DFT results

Compound & Space group & Method & Lowest zone-centre optic mode frequency (negative when imaginary) [cm⁻¹] \\
\hline
PbSe2 & I4/mcm & GFN1-xTB (tight binding) & 34.72 \\